| Formula | Space group | Method | Remark | Result |
|---|---|---|---|---|
| InAlO2 | R-3m | r2SCAN meta-GGA | - | density ρ 6.16 g/cm3; formation energy ΔEcp relative to the most competing phases 66 meV atom⁻¹; atomization energy per atom 5.31 eV/atom; density of states at the Fermi level 0.00 per eV per atom |
| Li4O9Re2 | P-3c1, trigonal | r2SCAN meta-GGA | - | density ρ 5.85 g/cm3; formation energy ΔEcp relative to the most competing phases 25 meV atom⁻¹; atomization energy per atom 5.16 eV/atom |
| AlGaN2(010) [wurtzite (10-10)] covered by SiO2(001) [I-42d] | - | r2SCAN+rVV10 | - | work of separation 1.65 J m⁻²; shortest interfacial contact distance 1.73 Å; interface dipole barrier 1.34 eV |
| LuPO4(100) covered by YOF(0001) | - | r2SCAN+rVV10 | - | work of separation 1.00 J m⁻²; shortest interfacial contact distance 2.05 Å; interface dipole barrier -1.18 eV |
| TlInTeO6 | P321 | r2SCAN meta-GGA | - | V/N 13 A^3/atom |
| CoNi3Si8 | Pm-3m, cubic | r2SCAN+rVV10 with HSE06's edges | - | Schottky barrier EC − EF at the junction with SrTiO3(001) (r2SCAN+rVV10, HSE06-corrected band edges) 0.81 eV; ΦBp at the SrTiO3(001) interface (r2SCAN+rVV10, HSE06 band edges) 2.54 eV |
| PbTe(100) covered by PbS(100) | - | r2SCAN+rVV10 | - | work of separation 0.452 J m⁻²; shortest interfacial contact distance 3.32 Å; interface dipole barrier -0.211 eV |
| Pm-3m TbMg(110) on Fm-3m CdF2(110) | - | r2SCAN+rVV10 | this method failed a lab check: work of separation | work of separation 3.48 J m⁻² |
| MgO(100) covered by Mo2N(001) | - | r2SCAN+rVV10 | - | shortest interfacial contact distance 2.10 Å; interface dipole barrier 2.41 eV |
| Ca2MgP2 | Cmc21 | r2SCAN meta-GGA | - | r²SCAN adhesion energy per unit area on silver (111) 0.74 J m⁻²; specific interfacial energy in contact with silver (111) using the r2SCAN functional 0.99 J m⁻²; Wad/W_coh with Ag(111) (r2SCAN) 0.41 |
| Al on SiGe(110) | - | r2SCAN with HSE06 band edges | - | n-type barrier height 0.813 eV; p-type barrier height 0.222 eV |
| B6TaTiV | P-6m2, hexagonal | r2SCAN meta-GGA | - | net magnetic moment μ 0.0 μB/atom |
| CrTaV | P4122, tetragonal | DFT (PBEsol) | - | modulus of elasticity in shear 97 GPa; Young's modulus 256 GPa |
| GaPO4(10-12) covered by AlAsO4(01-12) | - | r2SCAN+rVV10 | - | work of separation 1.78 J m⁻²; shortest interfacial contact distance 1.74 Å; interface dipole barrier -0.319 eV |
| SrSn2As2(0001) covered by VN(100) | - | r2SCAN+rVV10 | - | work of separation 0.561 J m⁻²; shortest interfacial contact distance 2.80 Å; work function of VN minus that of SrSn2As2 -0.0466 eV |
| SnO2(100) covered by ZrTe2(0001), lattice match 2 | - | r2SCAN+rVV10 | - | shortest interfacial contact distance 3.06 Å; interface dipole barrier -1.20 eV |
| BeO(10-10) on top of CaGa4O7(20-1), lattice match 2 | - | r2SCAN+rVV10 with HSE06 band edges | - | valence-band edge of BeO above that of CaGa4O7 -0.845 eV; conduction-band edge of BeO above that of CaGa4O7 4.27 eV |
| GdVO4(110) covered by NaF(100) | - | r2SCAN+rVV10 | - | work of separation 0.529 J m⁻²; shortest interfacial contact distance 2.25 Å; interface dipole barrier -2.01 eV |
| LaOCl(001) on top of Bi2OS2(001) | - | r2SCAN+rVV10 with HSE06 band edges | - | valence-band edge of LaOCl above that of Bi2OS2 -2.34 eV; conduction-band edge of LaOCl above that of Bi2OS2 2.32 eV |
| In0.4375Ga0.5625As0.9375Sb0.0625/Al0.5625Ga0.4375As0.4375Sb0.5625 heterojunction, pseudomorphic on InP(001) | - | HSE06+SOC | - | conduction-band edge of Al0.5625Ga0.4375As0.4375Sb0.5625 above that of In0.4375Ga0.5625As0.9375Sb0.0625 1.04 eV; valence-band edge of In0.4375Ga0.5625As0.9375Sb0.0625 above that of Al0.5625Ga0.4375As0.4375Sb0.5625 -0.126 eV; theoretical band gap Eg of In0.4375Ga0.5625As0.9375Sb0.0625 0.539 eV; theoretical band gap Eg of Al0.5625Ga0.4375As0.4375Sb0.5625 1.45 eV |
| NiCuAl3 | P2/m | r2SCAN meta-GGA | - | density ρ 4.83 g/cm3; formation energy ΔEcp relative to the most competing phases 9 meV atom⁻¹; atomization energy per atom 4.31 eV/atom; density of states at the Fermi level 0.19 per eV per atom |
| Ge0.875Sn0.125/Si0.375Ge0.625 on Si0.25Ge0.75(001) | - | HSE06+SOC | - | conduction-band edge of Si0.375Ge0.625 above that of Ge0.875Sn0.125 -0.0652 eV; valence-band edge of Ge0.875Sn0.125 above that of Si0.375Ge0.625 0.595 eV; theoretical band gap Eg of Si0.375Ge0.625 0.869 eV |
| Fm-3m Pt(110) on P-62m CaP(10-10) | - | r2SCAN+rVV10 | this method failed a lab check: work of separation | work of separation 3.56 J m⁻² |
| monolayer PdSe2 on CuZn(110) | - | r2SCAN+rVV10 with HSE06 band edges | the sheet didn't stay whole; this method failed a lab check: a barrier's change between two contacts, against spectra | n-type barrier height 1.19 eV; p-type barrier height 1.06 eV |